Computed values

wurtzite GaN in P63mc, vacancy of N next to interstitial H, charge +1, spin 1/2, about Cs symmetry, nucleus: Ga with 3 N at 1.91 to 1.95 Å, with the most spin, mean of 2 alike by HSE06 hybrid DFT (remark: this charge is never the stable one; the isotropic part lacks core polarization) => principal ⁶⁹Ga hyperfine value (smallest in size) 710 MHz, principal ⁶⁹Ga hyperfine value (middle in size) 712 MHz, principal ⁶⁹Ga hyperfine value (largest in size) 870 MHz
beta-Ga₂O₃, complex formed by a carbon dopant on an oxygen site and a nitrogen dopant on an oxygen site, charge 0, spin 1/2, on the O site with 3 Ga at a mean 1.87 Å and the O site with 3 Ga at a mean 1.87 Å, about Cs symmetry, nucleus: Ga with 4 O at 1.84 to 1.87 Å, 4.75 Å from the atom with the most spin, mean of 2 alike by HSE06 hybrid DFT (remark: this charge is never the stable one; the isotropic part lacks core polarization) => principal ⁶⁹Ga hyperfine value (smallest in size) 11.7 MHz, principal ⁶⁹Ga hyperfine value (middle in size) 12.0 MHz, principal ⁶⁹Ga hyperfine value (largest in size) 16.2 MHz
GaAs, fluorine dopant on an arsenic site, charge +1, spin 1/2, about Cs symmetry, nucleus: Ga with 3 As at 2.45 to 2.48 Å, with the most spin by HSE06 hybrid DFT (remark: this charge is never the stable one; the isotropic part lacks core polarization) => principal ⁶⁹Ga hyperfine value (smallest in size) 1427 MHz, principal ⁶⁹Ga hyperfine value (middle in size) 1429 MHz, principal ⁶⁹Ga hyperfine value (largest in size) 1666 MHz
InGaZnO₄ in No. 10, complex formed by a tin dopant on an indium site and an indium monovacancy, Ga and Zn ordered in rows, charge -1, spin 1/2, on the In site with 6 O at a mean 2.19 Å and the In site with 6 O at a mean 2.19 Å, about C1 symmetry, nucleus: Ga with 5 O at 1.87 to 2.16 Å, 4.8 Å from the atom with the most spin by HSE06 hybrid DFT (remark: the isotropic part lacks core polarization) => principal ⁶⁹Ga hyperfine value (smallest in size) -2.68 MHz, principal ⁶⁹Ga hyperfine value (middle in size) -3.28 MHz, principal ⁶⁹Ga hyperfine value (largest in size) -3.34 MHz